r²SCANh run on RbCrS2 [C2/c] finished: largest spin moment on one atom = 2.624 μB
r²SCAN+rVV10 run on MoSnSSe3 [Cm] finished: mean distance from the Mo site to its 6 nearest neighbours = 2.543 Å